a free-standing (110) film of 5 cation layers cut from tetragonal (P42/nmc) Hf0.5Zr0.5O2, indexed on a 3.6 × 3.6 × 5.2 Å cell, Hf and Zr in alternate planes, bare by one-shot HSE06 on r2SCAN+rVV10 orbitals and geometries (remark: not checked against measurements; the film left that phase as it relaxed, and what it became depends on the search; the k-mesh can miss a band edge) => ionization energy of the surface with the higher vacuum level 8.23 eV, surface ionization potential on the side where the vacuum level lies lower 8.15 eV, electron affinity referenced to the higher of the slab's two vacuum levels 2.96 eV, electron affinity (EA) on the lower-vacuum-level side 2.89 eV, calculated band gap (counting any surface states) 5.26 eV
a free-standing (110) film of 8 cation layers cut from polar orthorhombic (Pca21) ZrO2, polar axis c, at +1.5% biaxial strain, bare by HSE06 on r2SCAN+rVV10 geometries (remark: this method missed its lab check; the k-mesh can miss a band edge) => depth of the bulk valence band maximum below the average of the two surface vacuum levels 6.77 eV
isolated slab with 8 metal-atom layers built from bulk P21/c HfO2 in the (011) orientation, relaxed in-plane lattice parameters, as-cut surface areas, clean surfaces by r2SCAN+rVV10 (remark: not checked against measurements; the k-mesh can miss a band edge) => IP (average of both sides) 6.42 eV, electron affinity χ (two-surface average) 1.88 eV, calculated band gap (counting any surface states) 4.53 eV